DFT results

Mn at the Σ3 (110) twist grain boundary in bcc Mo (substituting for Mo, 2.37 solute atoms per nm²) was studied in LDA (remark: the functionals differ on the solute's moment), where its Mn impurity moment equals 2.00 μB.